Computed values

DFT (LDA) run on Hf4TiW [Amm2, no. 38] finished: electronic density of states near the Fermi level (within about 0.2 eV) = 1.288 states/eV per atom
rMS-RPBEl run on Y3Co2Sn4 [P-6, no. 174] finished: electronic density of states near the Fermi level (within about 0.2 eV) = 0.333 states/eV per atom
TPSS run on Mn5Co [Pmmm] finished: electronic density of states near the Fermi level (within about 0.2 eV) = 1.002 states/eV per atom
HISS+SOC run on LaZnGa [Ima2, no. 46] finished: electronic density of states near the Fermi level (within about 0.2 eV) = 0.286 states/eV per atom
DFT-PBEsol run on Ce2FeGe4 [Amm2, no. 38], ε_[100] = -2%, uniaxial finished: electronic density of states near the Fermi level (within about 0.2 eV) = 1.383 states/eV per atom, spin polarisation near the Fermi level = -19.84 %, maximum spin magnetic moment on a single atom = 0.876 μ_B, E_strain = 4.028 meV/atom, uniaxial tensile stress (negative in compression) = -3.222 GPa
SCAN run on Mo4SiC2P [P-6m2, no. 187] finished: electronic density of states near the Fermi level (within about 0.2 eV) = 0.615 states/eV per atom
DFT (r2SCAN) run on V3N [P-6m2, no. 187] finished: electronic density of states near the Fermi level (within about 0.2 eV) = 1.042 states/eV per atom, average Fermi velocity = 2.311 10⁵ m/s
optB88-vdW run on TiCrP [P-62m, no. 189], (0001) plane strained biaxially by +2.4%, remaining dimensions unchanged finished: electronic density of states near the Fermi level (within about 0.2 eV) = 0.569 states/eV per atom
DFT-PBEsol run on Cd3HgSe4 [Pm-3m] finished: electronic density of states near the Fermi level (within about 0.2 eV) = 0.238 states/eV per atom
TM run on BaCu [Pnma, no. 62] finished: electronic density of states near the Fermi level (within about 0.2 eV) = 0.664 states/eV per atom
HSEsol run on LuInSn2 [P4/nmm, no. 129], [110], [001] shear strain component = +4.5% finished: electronic density of states near the Fermi level (within about 0.2 eV) = 0.378 states/eV per atom, E_strain = 4.646 meV/atom, τ_shear = 1.174 GPa
hybrid DFT (HSE06) run on DyPtPb [F-43m, no. 216] (remark: not the ground state) finished: electronic density of states near the Fermi level (within about 0.2 eV) = 1.831 states/eV per atom, spin polarisation near the Fermi level = -74.11 %, maximum spin magnetic moment on a single atom = 5.179 μ_B
DFT (r2SCAN) run on CdGaBiSe [R3m] finished: electronic density of states near the Fermi level (within about 0.2 eV) = 0.028 states/eV per atom, G_Hill = 20.53 GPa, VRH-averaged elastic modulus E = 53.66 GPa, elastic stiffness constant C11 = 78.29 GPa, elastic stiffness constant C12 = 31.82 GPa, elastic stiffness constant C13 = 26.91 GPa
DFT (r2SCAN) run on Zr3Ir [Pm-3n, no. 223] finished: electronic density of states near the Fermi level (within about 0.2 eV) = 1.214 states/eV per atom
BEEF-vdW run on Ca3ScNSb2 [Immm, no. 71], uniaxial [010] strain of +1%, laterally clamped finished: electronic density of states near the Fermi level (within about 0.2 eV) = 0.032 states/eV per atom, E_strain = 0.863 meV/atom, uniaxial tensile stress (negative in compression) = 1.158 GPa
MS-PBEl run on 2H-tantalum diselenide, ε_[1-100] = -1.2%, uniaxial finished: electronic density of states near the Fermi level (within about 0.2 eV) = 0.778 states/eV per atom